DFT results

crystal  case  method  remark  result
a 5-atom Au cluster on α-cristobalite SiO2(101) with 2.4 OSiMe3 and 2.4 OH per nm²  lowest flat-lying form  r2SCAN+rVV10  may include a change of the surface itself; an atom lies within the surface; the flat form isn't level  minimum intra-cluster Au-Au bond length 2.59 Å; distance to the nearest surface H atom 2.35 Å; qB(cluster) -0.04 e; cluster-projected net spin moment, Hirshfeld scheme 0.8 Bohr magnetons; E_adh (vs. isolated cluster at its as-adsorbed geometry, positive if bound) 1.70 eV
Au_4 cluster on the clean RuAl(110) surface  lowest-energy flat-lying configuration  PBEsol  -  minimum intra-cluster Au-Au bond length 2.79 Å; distance to the nearest surface Al atom 2.56 Å; qB(cluster) -1.74 e; cluster-projected net spin moment, Hirshfeld scheme 0.0 Bohr magnetons; E_adh (vs. isolated cluster at its as-adsorbed geometry, positive if bound) 9.73 eV